Computed values

melt-quenched amorphous InGaZnO<sub>4</sub> (quench rate 3 K/ps), In atom (neighbours O at 2.05, 2.15 and 2.33 Å; nearest metal Ga at 3.20 Å; 1.7 Å from the defect) with the most spin in its sphere at an O vacancy (charge +1; the missing O was bonded to 1 In, 1 Ga and 2 Zn; nearest metals In at 1.7 Å, Ga at 2.0 Å, Zn at 2.3 Å, Zn at 2.6 Å and Ga at 3.5 Å) | r²SCAN (remark: not checked against measurements; a learned potential made the glass; this method's Ga and In couplings were 30 to 70% too small in two measured radicals; the isotropic part lacks core polarization; this form is never the stable one in HSE06) | A<sub>iso</sub>(¹¹⁵In) 6299 MHz | weakest principal hyperfine coupling to the indium-115 nucleus 6193 MHz | A<sub>mid</sub>(¹¹⁵In) (hyperfine principal value of intermediate magnitude) 6194 MHz | largest-magnitude eigenvalue of the In-115 hyperfine matrix 6510 MHz